Computed values

RPBE//r²SCAN+rVV10 run on rutile SnO2(110) hydroxylated with 4.7 terminal + 4.7 bridging OH nm⁻², with 0.8 OH nm⁻² exchanged for Br, reaction OH(surface) + HBr(g) → Br(surface) + H2O(g), 1.29 nm² surface cell (remark: not checked against measurements; sensitive to the slab's thickness) finished: cumulative average reaction energy up to this coverage, starting from zero = -0.36 eV
r²SCAN+rVV10 run on Si(111), with one F on each top Si atom, after adsorbing 1.7 F per nm², reaction F(g) → F(surface), 1.15 nm² cell (remark: this method missed its lab check on metals; a rebuilt layer, which a real surface needn't reach) finished: cumulative average reaction energy up to this coverage, starting from zero = -4.30 eV
rev-vdW-DF2//r²SCAN+rVV10 run on Ge(111) with one H on every top Ge atom after H→Br exchange of 7.2 per nm², reaction H(surface) + 1/2 Br2(g) → Br(surface) + 1/2 H2(g), 1.25 nm² surface cell (remark: r2SCAN+rVV10 missed its lab check on metals) finished: cumulative average reaction energy up to this coverage, starting from zero = -1.25 eV
r²SCAN+rVV10 run on anatase TiO2(101), fluorinated (5.2 terminal + 5.2 bridging F nm⁻²), with 0.9 O nm⁻² each exchanged for 2 F, reaction O(surface) + F2(g) → 2 F(surface) + 1/2 O2(g), 1.16 nm² surface cell (remark: not checked against measurements; a rebuilt layer, which a real surface needn't reach) finished: cumulative average reaction energy up to this coverage, starting from zero = -3.42 eV
RPBE//r²SCAN+rVV10 run on initially bare monoclinic WO3(001), after replacing 3.7 O per nm² by 2 F each, reaction O(surface) + 2 HF(g) → 2 F(surface) + H2O(g), 1.08 nm² cell (remark: not checked against measurements; a rebuilt layer, which a real surface needn't reach) finished: cumulative average reaction energy up to this coverage, starting from zero = -0.16 eV, average reaction energy from 2.8 per nm² to this coverage = -0.15 eV
RPBE//r²SCAN+rVV10 run on initially clean diamond(100)-(2×1) with symmetric dimers after adsorption of 4.0 Cl atoms per nm², reaction Cl(g) → Cl(surface), 1.01 nm² surface cell (remark: r2SCAN+rVV10 missed its lab check on metals; r2SCAN+rVV10's magnetism here may be an artefact) finished: cumulative average reaction energy up to this coverage, starting from zero = -2.98 eV
r²SCAN+rVV10 run on α-quartz SiO2(0001) with 9.7 F per nm², after adsorption of 2.8 HF per nm², reaction HF(g) → HF(surface, split or whole), 1.44 nm² surface cell (remark: not checked against measurements; a rebuilt layer, which a real surface needn't reach) finished: cumulative average reaction energy up to this coverage, starting from zero = -0.60 eV, average reaction energy from 1.4 per nm² to this coverage = -0.64 eV
HSE06//r²SCAN+rVV10 run on 4H-SiC(0001) (top Si atoms each bonded to one H) after replacing 3.1 H/nm² with Cl, reaction H(surface) + 1/2 Cl2(g) → Cl(surface) + 1/2 H2(g), 0.98 nm² surface cell (remark: r2SCAN+rVV10 missed its lab check on metals; on the hexagonally stacked one of this polytype's two terraces) finished: cumulative average reaction energy up to this coverage, starting from zero = -1.70 eV
RPBE//r²SCAN+rVV10 run on Mo(211) + 8.3 S/nm² (adsorbed on the bare surface), reaction S(g) → S(surface), 0.97 nm² surface cell (remark: r2SCAN+rVV10 missed its lab check; a rebuilt layer, which a real surface needn't reach; r2SCAN+rVV10's magnetism here may be an artefact) finished: cumulative average reaction energy up to this coverage, starting from zero = -5.14 eV
r²SCAN+rVV10 run on initially bare ZrN(100), after adsorbing 9.5 S per nm², reaction 1/2 S2(g) → S(surface), 0.84 nm² cell (remark: not checked against measurements; a rebuilt layer, which a real surface needn't reach; the slab may be too thin) finished: cumulative average reaction energy up to this coverage, starting from zero = -2.42 eV, average reaction energy from 7.2 per nm² to this coverage = -1.86 eV
r²SCAN+rVV10 run on F/H-terminated GaN(10-10) (F on every top Ga, H on every top N) with 4.1 HF nm⁻² adsorbed, reaction HF(g) → HF(surface, split or whole), 0.99 nm² surface cell (remark: not checked against measurements; a rebuilt layer, which a real surface needn't reach) finished: cumulative average reaction energy up to this coverage, starting from zero = -0.78 eV, average reaction energy from 2.0 per nm² to this coverage = -0.93 eV
rev-vdW-DF2//r²SCAN+rVV10 run on SrO-terminated tetragonal SrTiO3(001), initially bare, with 2.5 O per nm² each replaced by 2 F, reaction O(surface) + 2 HF(g) → 2 F(surface) + H2O(g), 1.21 nm² surface cell (remark: not checked against measurements) finished: cumulative average reaction energy up to this coverage, starting from zero = -2.47 eV, average reaction energy from 0.8 per nm² to this coverage = -2.41 eV